With DFT-LDA, we obtain for the (101) facet of VNi intermetallic (P4/nmm, No. 129) (10.3 Å film) (remark: doubtful: it includes the strain energy of another functional's geometry) a surface energy of 3.4 J/m².
With HSE12s, we obtain for the (100) surface of Fe4Pt3Pd2 (C2/m) (8.0 Å film) (remark: doubtful: it includes the strain energy of another functional's geometry) a surface energy of 1.6 J/m².
With PET-OMat-S (machine-learned potential), we obtain for the (110) facet of Sc2HfIn intermetallic (P4/mmm, No. 123) (6.9 Å film) a surface energy of 1.2 J/m².
Calculations on the (111) surface of Sr2Ca6Ir (Fm-3m) (19.5 Å film) with r²SCAN+SOC (remark: doubtful: it includes the strain energy of another functional's geometry) yield a surface energy of 0.4 J/m².
With DFT-LDA, we obtain for the (100) facet of magnesium zinc oxide (MgZnO2) (P4/nmm, No. 129) (4.5 Å film) (remark: doubtful: it includes the strain energy of another functional's geometry) a surface energy of 2.3 J/m².
Calculations on the (100) facet of calcium niobium oxide (CaNbO3) (Pnma, No. 62) (5.6 Å film) with DFT (PBEsol) yield a surface energy of 1.3 J/m².
With PBEsol+D3(BJ), we obtain for the (10-10) facet of cesium magnesium bromide (CsMgBr3) (P6_3/mmc, No. 194) (13.1 Å film) a surface energy of 0.3 J/m².
Calculations on the (101) surface of TiNiGe2 (P4/nmm) (10.1 Å film) with r2SCAN meta-GGA yield a surface energy of 1.6 J/m².
Calculations on the (110) facet of Mo2IrCo intermetallic (P4/mmm, No. 123) (5.7 Å film) with PET-OMat-S (machine-learned potential) yield a surface energy of 2.9 J/m².
Calculations on the (010) facet of Ta11Nb intermetallic (Cmmm, No. 65) (20.9 Å film) with DFT (PBEsol) yield a surface energy of 2.6 J/m².
Calculations on the (100) facet of SrMgAg5 intermetallic (I-4m2, No. 119) (10.8 Å film) with HSE06 hybrid DFT (remark: doubtful: it includes the strain energy of another functional's geometry) yield a surface energy of 0.8 J/m².
With AM05, we obtain for the (010) facet of barium copper bismuth selenide (BaCuBiSe3) (P2_1/m, No. 11) (6.2 Å film) (remark: doubtful: it includes the strain energy of another functional's geometry) a surface energy of 0.6 J/m².